Calculated properties

## rhombohedral PtSe2 (R-3m), temp. 600 K
r2SCAN+rVV10 results
median free path of the heat carriers: 51 nm
median vg of heat-carrying phonons: 2.4 km s⁻¹
median lifetime of heat-carrying phonons: 16 ps

## orthorhombic AlInZnO4 (Cmcm), temp. 300 K
r2SCAN meta-GGA results
median free path of the heat carriers: 120 nm
median vg of heat-carrying phonons: 3.5 km s⁻¹
median lifetime of heat-carrying phonons: 30 ps

## CrIrF6 (R-3), at 600 K
r2SCAN+U results
median free path of the heat carriers: 21 nm
median vg of heat-carrying phonons: 3.3 km s⁻¹
median lifetime of heat-carrying phonons: 6.1 ps

## orthorhombic HfCuRbSe2S (Cmcm), temp. 300 K
r2SCAN meta-GGA results
median free path of the heat carriers: 15 nm
median vg of heat-carrying phonons: 2.0 km s⁻¹
median lifetime of heat-carrying phonons: 8.3 ps

## CdI2-type ZrSe2, temp. 300 K
r2SCAN+rVV10 results
median free path of the heat carriers: 53 nm
median vg of heat-carrying phonons: 2.7 km s⁻¹
median lifetime of heat-carrying phonons: 17 ps

## SiS (Cmc21), at 300 K
r2SCAN+rVV10 results
median free path of the heat carriers: 22 nm
median vg of heat-carrying phonons: 3.9 km s⁻¹
median lifetime of heat-carrying phonons: 5.1 ps

## orthorhombic PtRb2Se2 (Immm), temp. 600 K
r2SCAN+rVV10 results
median free path of the heat carriers: 8.9 nm
median vg of heat-carrying phonons: 1.8 km s⁻¹
median lifetime of heat-carrying phonons: 4.4 ps

## defect chalcopyrite Ga2CdS4 (I-4), temp. 600 K
r2SCAN meta-GGA results
median free path of the heat carriers: 56 nm
median vg of heat-carrying phonons: 2.3 km s⁻¹
median lifetime of heat-carrying phonons: 20 ps